DFT results

When a neutral Ir-site vacancy (V_Ir) (site 2 of 3) in Sr2Ir4InGe3 (P-4m2) (simulation box of 30 atoms) is calculated with DFT-r2SCAN, the density of states within about 0.4 eV of the Fermi level is 0.439 states/eV per atom.

We ran BEEF-vdW on Pd-site Au (Au_Pd) in ZrPdAs (P63/mmc) (1 out of 12) and found that its substitution energy is 1.11 eV.

We ran PBEsol+DMFT on a neutral Pt-on-Pd antisite (Pt_Pd) in FePt4PdP (P4/mmm) (simulation box of 28 atoms) (remark: not the ground state) and found that its largest lasting moment of a d shell in the paramagnet is 3.080 μB and its largest instantaneous moment of a d shell is 3.181 μB.

We ran r2SCAN+D3(BJ) on UTcC2 (Pnma) and found that its volume is 12.0 Å³ per atom.

We ran PET-MAD-S 1.6 (machine-learned potential) on Au-site Cd (Cd_Au) in K2AuSb (Cmcm) (1 out of 8) and found that its substitution energy is 0.41 eV.

We ran SevenNet-l3i5 (machine-learned potential) on BeZn3HgTe5 (P1) and found that its formation energy is -0.39 eV per atom.

We ran DFT-HSE06 on a neutral La-site vacancy (V_La) (14-fold site) in La3Pd (Cmcm) (simulation box of 24 atoms) and found that its density of states within about 0.4 eV of the Fermi level is 1.066 states/eV per atom.

When In substituting for Sn in ScAgSn (P63mc) (1 in 12) is calculated with BEEF-vdW, the density of states within about 0.4 eV of the Fermi level is 0.303 states/eV per atom.

When the (111) face of Cs2TaI6 (Fm-3m) (film thickness 13.1 Å) is calculated with DFT (LDA), the work function is 4.10 eV.

We ran DFT-PBEsol on In-site Cd (Cd_In) in YCo2In (Pmma) (1 out of 8) and found that its density of states within about 0.4 eV of the Fermi level is 1.161 states/eV per atom, its spin polarisation near the Fermi level is -48.08 %, its net spin moment of the cell is 17.89 μB and its largest spin moment on one atom is 1.414 μB.

We ran DFT-PBEsol on the (010) face of KAsF6 (C2/m) (film thickness 3.8 Å) and found that its surface energy is 0.06 J/m².

We ran r2SCAN+rVV10 on Mo substituting for W (site 2 of 2) in TaNbW2Se8 (P3m1) (1 in 8) and found that its substitution energy is -0.46 eV.

When Mg-site In (In_Mg) in SrMg2Cu2Sn2 (R-3m) (1 out of 8) is calculated with PET-OMat-S (machine-learned potential), the substitution energy is 0.69 eV.

When AgCuSn (I4/mmm) is calculated with DFT-PBEsol, the volume is 17.8 Å³ per atom.

We ran r2SCAN+D3(BJ)-ATM on N substituting for O (1-fold site) in a sheet of CuSO4 (1 in 16) (remark: not the ground state) and found that its computed widest gap near the Fermi level is 3.658 eV and its computed gap between filled and empty levels is 0.436 eV.

We ran DFT-r2SCAN on In2AsPS6 (Imm2) (remark: doubtful) and found that its hole mass (harmonic mean over directions) is 0.801 m_e.